First-principles data

Formula; Space group; Case; Theory; Result
LuGeBi; Cmcm, #63; -; r²SCAN; mean atomic volume 24.5 Å^3/atom
PtS; P42/mmc, #131; biaxial ε∥ = -3%, (100) plane; PET-MAD-S 1.6 (machine-learned potential); minimum optical phonon frequency ω_min at the Γ point (imaginary modes negative) 101.9 cm⁻¹